Calculated properties

Q: What does r2SCAN+U shifted to the HSE06 gap give for tetragonal CrNbO₄ (chromium niobate) (space group I4₁md, tetragonal)?
A: The n(E ⊥ c) at 589 nm is 2.36 and the refractive index at 589 nm for light polarized along c is 2.47.

Task: estimate the r2SCAN+U shifted to the HSE06 gap result for W2(PO4)3 (space group R-3).
Answer: n(E ⊥ c) at 589 nm 1.95 and refractive index at 589 nm for light polarized along c 2.01

Task: estimate the r2SCAN shifted to the HSE06 gap result for orthorhombic Ga₂Sn₂S₅ (space group Pna2₁, orthorhombic).
Answer: refractive index na at 589 nm 2.89, refractive index for 589 nm light polarised parallel to the b-axis 3.04 and refractive index at 589 nm for light polarized along c 3.20

Task: estimate the r2SCAN shifted to the HSE06 gap result for TlCrRuO6 (space group P312).
Answer: n(E ⊥ c) at 589 nm 4.40 and refractive index at 589 nm for light polarized along c 4.17

Task: estimate the r2SCAN+rVV10 shifted to the HSE06 gap result for orthorhombic NaB₃H₈ (sodium octahydrotriborate) (space group Pmmn, orthorhombic).
Answer: refractive index na at 589 nm 1.60, refractive index for 589 nm light polarised parallel to the b-axis 1.68 and refractive index at 589 nm for light polarized along c 1.67

Task: estimate the r2SCAN shifted to the HSE06 gap result for tetragonal TlH₂AsO₄ (thallium dihydrogen arsenate) (space group I-42d, tetragonal).
Answer: n(E ⊥ c) at 589 nm 1.84 and refractive index at 589 nm for light polarized along c 1.80

Task: estimate the r2SCAN+rVV10 shifted to the HSE06 gap result for monoclinic C₉H₂₀Cl₄N₄O₂Si (space group P2₁, monoclinic).
Answer: refractive index n at 27° from [100] (λ = 589 nm) 1.62, refractive index for 589 nm light polarised parallel to the b-axis 1.65 and n at 589 nm along the indicatrix axis 17° from the crystallographic c axis 1.69

Q: What does r2SCAN+rVV10 shifted to the HSE06 gap give for monoclinic C₁₈H₁₈N₂S₂ (space group Cc, monoclinic)?
A: The refractive index (589 nm, nearly ⊥ ab plane) is 1.81, the refractive index for 589 nm light polarised parallel to the b-axis is 1.90 and the refractive index n at 4° from [100] (λ = 589 nm) is 1.99.

Q: What does r2SCAN shifted to the HSE06 gap give for Ca2Al2Hf2O9 (space group Pbcn)?
A: The refractive index na at 589 nm is 1.84, the refractive index for 589 nm light polarised parallel to the b-axis is 1.86 and the refractive index at 589 nm for light polarized along c is 1.82.

Task: estimate the r2SCAN shifted to the HSE06 gap result for rhombohedral CdRuF₆ (space group R-3, rhombohedral).
Answer: n(E ⊥ c) at 589 nm 1.71 and refractive index at 589 nm for light polarized along c 1.74

Task: estimate the r2SCAN shifted to the HSE06 gap result for LaNdS2F2 (space group P4mm).
Answer: n(E ⊥ c) at 589 nm 2.46 and refractive index at 589 nm for light polarized along c 2.27

Q: What does r2SCAN shifted to the HSE06 gap give for monoclinic ZnVO₃F (space group P2₁/m, monoclinic)?
A: The refractive index at 589 nm normal to the bc plane is 2.12, the refractive index for 589 nm light polarised parallel to the b-axis is 2.33 and the refractive index at 589 nm for light polarized along c is 2.37.

Task: estimate the r2SCAN+U shifted to the HSE06 gap result for Co4Nb2O9 (space group P-3c1).
Answer: n(E ⊥ c) at 589 nm 2.33 and refractive index at 589 nm for light polarized along c 2.22

Task: estimate the r2SCAN shifted to the HSE06 gap result for orthorhombic NaBaPaO₄ (space group Imma, orthorhombic).
Answer: refractive index na at 589 nm 1.77, refractive index for 589 nm light polarised parallel to the b-axis 1.88 and refractive index at 589 nm for light polarized along c 1.92

Q: What does r2SCAN shifted to the HSE06 gap give for LaGdN2 (space group R-3m)?
A: The n(E ⊥ c) at 589 nm is 2.58 and the refractive index at 589 nm for light polarized along c is 2.76.

Task: estimate the r2SCAN+U shifted to the HSE06 gap result for triclinic Co₂HTeO₆ (space group P1, triclinic).
Answer: refractive index (589 nm, nearly ⊥ ab plane) 1.99, refractive index at 589 nm in a direction 49° from the b axis 2.11 and refractive index n at 20° from [100] (λ = 589 nm) 2.15

Q: What does r2SCAN+rVV10 shifted to the HSE06 gap give for orthorhombic HgBr₂ (mercuric bromide) (space group Cmc2₁, orthorhombic)?
A: The refractive index na at 589 nm is 2.01, the refractive index for 589 nm light polarised parallel to the b-axis is 2.27 and the refractive index at 589 nm for light polarized along c is 2.22.
Experimentally, it has a refractive index of 2.095 (at 589 nm, greatest principal value) and a refractive index of 1.879 (at 589 nm, least principal value).

Q: What does r2SCAN+rVV10 shifted to the HSE06 gap give for orthorhombic EuYAuTe₃ (space group Cmcm, orthorhombic)?
A: The refractive index na at 589 nm is 3.25, the refractive index for 589 nm light polarised parallel to the b-axis is 3.29 and the refractive index at 589 nm for light polarized along c is 3.34.

Task: estimate the r2SCAN+rVV10 shifted to the HSE06 gap result for orthorhombic K₃Na₂SnP₃ (space group Cmce, orthorhombic).
Answer: refractive index na at 589 nm 3.02, refractive index for 589 nm light polarised parallel to the b-axis 2.94 and refractive index at 589 nm for light polarized along c 2.90

Task: estimate the r2SCAN+rVV10 shifted to the HSE06 gap result for Sc2O2IBr (space group C2/m).
Answer: refractive index at 589 nm normal to the bc plane 2.09, refractive index for 589 nm light polarised parallel to the b-axis 2.15 and refractive index at 589 nm for light polarized along c 2.19

Task: estimate the r2SCAN+rVV10 shifted to the HSE06 gap result for orthorhombic Ba₃P₄ (space group Fdd2, orthorhombic).
Answer: refractive index na at 589 nm 3.95, refractive index for 589 nm light polarised parallel to the b-axis 3.05 and refractive index at 589 nm for light polarized along c 3.01

Q: What does r2SCAN+rVV10 shifted to the HSE06 gap give for orthorhombic Cs₂Pt₃S₄ (space group Fmmm, orthorhombic)?
A: The refractive index na at 589 nm is 2.70, the refractive index for 589 nm light polarised parallel to the b-axis is 2.71 and the refractive index at 589 nm for light polarized along c is 2.57.

Q: What does r2SCAN shifted to the HSE06 gap give for monoclinic AcSbF₈ (space group P2₁/m, monoclinic)?
A: The refractive index (589 nm, nearly ⊥ ab plane) is 1.46, the refractive index n at 9° from [100] (λ = 589 nm) is 1.47 and the refractive index for 589 nm light polarised parallel to the b-axis is 1.48.

Task: estimate the r2SCAN+rVV10 shifted to the HSE06 gap result for monoclinic PO₂ (space group P2₁/m, monoclinic).
Answer: n at 589 nm along the indicatrix axis 31° from the crystallographic c axis 1.70, refractive index n at 30° from [100] (λ = 589 nm) 1.78 and refractive index for 589 nm light polarised parallel to the b-axis 1.92

Q: What does r2SCAN shifted to the HSE06 gap+SOC give for trigonal TlGaSiF₆ (space group P3m1, trigonal)?
A: The n(E ⊥ c) at 589 nm is 1.71 and the refractive index at 589 nm for light polarized along c is 1.69.

Q: What does r2SCAN+rVV10 shifted to the HSE06 gap give for TlYCl6 (space group R-3)?
A: The n(E ⊥ c) at 589 nm is 2.04 and the refractive index at 589 nm for light polarized along c is 2.05.

Q: What does r2SCAN+rVV10 shifted to the HSE06 gap give for tetragonal Ag(XeF₂)₂(PF₆) (space group I4/mcm, tetragonal)?
A: The n(E ⊥ c) at 589 nm is 1.93 and the refractive index at 589 nm for light polarized along c is 2.18.

Q: What does r2SCAN+U shifted to the HSE06 gap give for Fe4O3F5 (space group Imm2)?
A: The refractive index na at 589 nm is 1.97, the refractive index for 589 nm light polarised parallel to the b-axis is 1.81 and the refractive index at 589 nm for light polarized along c is 2.29.

Task: estimate the r2SCAN+rVV10 shifted to the HSE06 gap result for monoclinic C₁₅H₁₅BF₄N₂ (space group P2₁, monoclinic).
Answer: refractive index for 589 nm light polarised parallel to the b-axis 1.71, n at 589 nm along the indicatrix axis 20° from the crystallographic c axis 1.87 and refractive index n at 34° from [100] (λ = 589 nm) 2.02

Q: What does r2SCAN+rVV10 shifted to the HSE06 gap give for monoclinic C₃H₆NNaO₄ (space group P2₁/c, monoclinic)?
A: The refractive index at 589 nm normal to the ab plane is 1.51, the refractive index na at 589 nm is 1.64 and the refractive index for 589 nm light polarised parallel to the b-axis is 1.86.

Task: estimate the r2SCAN shifted to the HSE06 gap result for Na2TlInS4 (space group P2/m).
Answer: refractive index at 589 nm normal to the ab plane 2.62, refractive index for 589 nm light polarised parallel to the b-axis 2.82 and refractive index na at 589 nm 2.85

Task: estimate the r2SCAN shifted to the HSE06 gap result for monoclinic K₂CuFe(CN)₆ (space group C2/m, monoclinic).
Answer: refractive index at 589 nm normal to the bc plane 1.73, refractive index for 589 nm light polarised parallel to the b-axis 1.83 and refractive index at 589 nm for light polarized along c 1.87